When NaGdSe2 (space group #166) is calculated with r²SCAN+rVV10, the computed band gap is 2.26 eV.

When CaB6O10 (space group #6) is calculated with r2SCAN, the computed band gap is 5.41 eV.

When KNO2 (space group #8) is calculated with HSE06, the computed band gap is 4.56 eV.

When KIF4 (space group #140) is calculated with PBE, the computed band gap is 2.89 eV.

We ran r2SCAN on W9H11 (space group #166) and found that its computed band gap is 0.00 eV.

We ran r²SCAN+U on Na3Li5Fe4O12 (space group #5) and found that its computed band gap is 1.08 eV.

When TlAsO2 (space group Cc) is calculated with HSE06+D3, the computed band gap is 3.07 eV.

We ran r²SCAN+D4 on LaBiO2Te (space group #156) and found that its computed band gap is 1.71 eV.